Calculated properties

According to r²SCAN, In substituting for Si in SrRh6Ge3Si (P-6m2) (1 in 6) has a near-Fermi-level density of states (DOS, window half-width ≈ 0.4 eV) of 0.404 states/eV per atom.

According to GGA-PBEsol, the hexagonal SiSn$_2$Sr$_6$ (10$\bar{1}$0) surface (P$\bar{6}$2m) (7.5 Å thick layer) has a surface energy per unit area of 0.65 J m⁻².